Calculations on rhombohedral TiZr2Al4O12 [No. 148] with PBEsol yield an energy of formation of -3.10 eV/atom.
Calculations on orthorhombic Sn5Ca3 [No. 63] with HSE06 yield an energy of formation of -0.50 eV/atom.